Computed values

AlIn4N2Sb3 [R3m, #160] by HSE12s -> theoretical E_gap 0.00 eV
tulameenite (CuPt2Fe) by HSE06 -> theoretical E_gap 0.00 eV
B5PAs2Sb2 [Imm2, #44] by HSE12s -> theoretical E_gap 0.96 eV
Nb5TaAs2P4 [Imm2, #44] by r²SCAN -> theoretical E_gap 0.00 eV